{"compound": "α-cristobalite SiO2(101) with 4.9 single silanols per nm²", "system": "band of the Si-O stretch of OH bonded to Hf and Si (one mode per cell) at the reacting site after the step Hf-O-H* + ZnEt2 → Hf-O-ZnEt* + C2H6 (earlier: HfCl4 binds at O-H and loses Cl as HCl, then H2O replaces the grafted group's Cl with OH, releasing HCl (three times)), 1.6 nm² cell", "method": "rev-vdW-DF2", "remark": "not checked against measurements; the product may have lower forms", "IR intensity per cell with the field normal to the surface [km/mol]": 36}